VPt2Al4 in R-3m, +1% uniaxial strain along [1-100]
functional: PBEsol+DMFT
remark: not the ground state
largest local d moment surviving at long times in the paramagnet: 2.493 μB
max. d-shell μ_inst: 2.908 μB

V3Fe4 in I4/mmm, +1% biaxial strain in the (001) plane
functional: GGA-PBEsol
remark: doubtful
cell length a: 2.906 angstrom
unit-cell edge length c: 19.46 angstrom
volumetric mass density: 7.604 g/cm³
average nearest-neighbor distance: 2.456 angstrom
shortest bond length from Fe to its first coordination sphere: 2.450 angstrom
distance from Fe to its farthest first-shell neighbor: 2.906 angstrom

PtAg3Cu4 in Pmm2, +0.75% biaxial strain in the (010) plane
functional: SevenNet-0 (machine-learned potential)
average volume per atom: 14.7 Å^3/atom

ZrFePb2O6 in Fm-3m, on the lattice of TiFePb2O6
functional: r²SCAN
magnetic moment per atom: 0.20 Bohr magnetons per atom

brookite TiO2, +0.75% biaxial strain in the (001) plane
functional: GFN1-xTB (tight binding)
directionally averaged hole effective mass (harmonic mean): 3.045 m_0
total energy per atom referenced to zero strain: 0.949 meV per atom
average in-plane normal stress (+ tensile, − compressive): 2.032 GPa
observed: unstrained TiO2 (anatase, I41/amd): hole mass 0.8 m_e

MnZnF4 in P-1
functional: r2SCAN50
remark: not the ground state
average volume per atom: 11.8 Å^3/atom

AlB3N2P2, 2D sheet
functional: N12-SX
computed direct gap Eg,dir: 3.259 eV

CrGaB2O6 in R-3, +2.25% uniaxial strain along [0001], other dimensions held
functional: GGA-PBEsol
computed band-gap energy: 2.03 eV